First-principles data

crystal & symmetry & case & method & remark & isotropic ¹⁷⁷Hf hyperfine coupling a [MHz] & axial ¹⁷⁷Hf hyperfine coupling b (A∥ = a + 2b) [MHz] \\
\hline
HfO$_2$ & Pca2$_1$, orthorhombic & tantalum at the hafnium position, charge 0, spin 1/2, about C1 symmetry, nucleus: Hf with 7 O at 2.04 to 2.25 Å, 3.52 Å from the atom with the most spin & r²SCAN on HSE06 geometries & hardly checked against measurements for such a metal; the electron may be partly the host's own; the isotropic part lacks core polarization & 10.7 & -0.32 \\